monolayer of GeS isostructural with SnS, at -2% strain along the armchair axis with the other axis held, in a form with no polar shift, on the polar form's lattice by LDA (remark: not checked against measurements) -> E − E_polar 46.35 meV per 4-atom cell